1. atomic S adsorbed on bare Ru(0001), coverage 0.99 per nm²: rev-vdW-DF2 closest bonding distance of adsorbate S to surface Ru 2.31 Å